According to r2SCAN-D4/SMD//B3LYP-D4 with 12 explicit outer waters, the deprotonation of aqueous [Fe(C3H4N2)2(H2O)4]³⁺ to give [Fe(C3H4N2)2(OH)(H2O)3]²⁺ and H⁺ (ligand, in any protonation state: pyrazole) (remark: the same calculation in ωB97M-V/SMD missed its lab check; the method's mean absolute error on like measurements is 2.6 log units) has a dissociation constant (pKa, 25 °C) of -0.1.
At the transition-state theory with Eckart tunneling on ωB97M-V//ωB97X-D3(BJ) level, the gas-phase protolysis Mo(CH2CHCH2)Cp(CO)2 + H2O2 → Mo(OOH)Cp(CO)2 + CH3CHCH2 (remark: this method missed its lab check on rates; part of the path wasn't followed, so the barrier may be higher) shows a log₁₀ of the rate coefficient in cm³ molecule⁻¹ s⁻¹ at 100 °C in the high-pressure limit of -27.1, a log₁₀ of the rate coefficient in cm³ molecule⁻¹ s⁻¹ at 200 °C in the high-pressure limit of -24.4, a log₁₀ of the rate coefficient in cm³ molecule⁻¹ s⁻¹ at 300 °C in the high-pressure limit of -22.6 and a log₁₀ of the rate coefficient in cm³ molecule⁻¹ s⁻¹ at 400 °C in the high-pressure limit of -21.3.
At the r²SCAN level, α-Ga2O3 (R-3c) with Cl on 4.17% of the O sites (2.6×10²¹ cm⁻³) (periodic array of neutral dopants, at the undoped r2SCAN lattice, no spin-orbit coupling) (remark: not checked against measurements) shows a calculated E_C − E_V of the undoped host of 3.513 eV.
At the HSE06 on r2SCAN geometries level, an In atom (with a share of the trapped electrons; neighbours O at 2.08, 2.12 and 2.31 Å; nearest metal Zn at 2.61 Å; 1.79 Å from the defect) at an O vacancy holding one H (charge -1; as H on metal; the missing O was bonded to 2 In and 2 Zn; nearest metals Zn at 1.7 Å, In at 1.8 Å, Zn at 2.0 Å, In at 2.4 Å and In at 3.5 Å) in amorphous In-Ga-Zn oxide (In:Ga:Zn = 2:1:3) (remark: such values missed their lab check, which had only other elements; a learned potential made the glass; it may ionize in a larger cell; metals trap two of the electrons, and in HSE06 such forms are almost never as stable as charge +1) shows an indium-115 quadrupolar coupling C_Q of -459 MHz and a η_Q of 0.60.